Simulation summary

Compound, Symmetry, System, Method, Remark, Result
2H-LiTaS2, P6_3/mmc, uniaxially strained by -1% along [1-100], PET-OMAD-S (machine-learned potential), -, volume 15 Å³/atom
NbCo2Ge, Fm-3m, -, MACE-MPA-0 (machine-learned potential), -, ΔEf -0.2 eV atom⁻¹
Ti2N2Se, P-3m1, -, r²SCAN+D3(BJ), -, DOS within ~0.2 eV of EF 0.120 states/eV per atom
Pt5Ni4Co, P4/mmm, -, PET-OMat-S (machine-learned potential), -, ΔEf -0.1 eV atom⁻¹
Ti2CoAl5, P4/mmm, at 3 GPa, LDA+SOC, -, DOS within ~0.2 eV of EF 0.675 states/eV per atom; largest local magnetic moment (spin contribution) 0.269 μ_B; magnitude of the largest atomic orbital magnetic moment 0.020 μ_B
TiNbMo5, Fmm2, -0.5% uniaxial strain along [010], DFT (PBEsol), -, volume 16 Å³/atom
NbWCo10, P312, pressure: 4.5 GPa, optPBE-vdW, -, magnetic moment 0.8 μB per atom
Sn2ZnSb2, P3m1, -, SCAN+rVV10, -, calculated Eg 0.0 eV
MgGeO3, Pbca, -1.5% biaxial strain in the (001) plane, DFT (r2SCAN), doubtful, hole eff. mass (directional harmonic avg.) 6.427 m0
KClF6, R-3m, -0.8% biaxial strain in the (11-20) plane, DFT (r2SCAN), doubtful, hole eff. mass (directional harmonic avg.) 4.077 m0
Pb2SeS, P-4m2, -, DFT (r2SCAN), doubtful, ΔEf -0.4 eV atom⁻¹
Co2AlCu, P4mm, -, PET-OMat-S (machine-learned potential), -, elastic stiffness constant C44 130.4 GPa; νH 0.336; polycrystalline longitudinal sound velocity 5.622 km/s; transverse sound velocity vt of the polycrystalline aggregate 2.795 km/s; Debye temperature from elastic wave velocities 410.3 K